Simulation summary

In experiments on TiO2 (rutile, P42/mnm), the shear modulus is 108.1 GPa and the Young's modulus is 293 GPa (isotropic average). At the r2SCAN+U level, anatase (titania) shows a G of 62 GPa and an elastic modulus of 170 GPa.

At the PET-MAD, harmonic, on a structure that the potential relaxed and DFT didn't level, MgAlPO (space group P2) shows a minimum optical mode frequency at Γ from a machine-learning force field (MLFF, imaginary modes negative) of 35 1/cm, a highest zone-centre mode wavenumber from an ML force field neglecting LO/TO splitting of 722 1/cm, a lowest vibrational wavenumber among modes that double the unit cell (machine-learned force field, negative when imaginary) of 18 1/cm, a largest imaginary phonon frequency from a machine-learning potential (given as negative, 0 if none) of 0 1/cm, a phonon ω_max (MLIP) of 723 1/cm and an average phonon frequency from a machine-learning interatomic potential of 348 1/cm.

At the r²SCAN level, ZrPdB (space group P321) shows a magnetic moment per atom of 0.00 Bohr magnetons per atom.

At the r2SCAN+U level, NiGeRuO5 (space group P-1) shows a mass density of 6.52 g/cm3 and a decomposition energy ΔE_d (compound minus competing phases) of 56 meV/atom.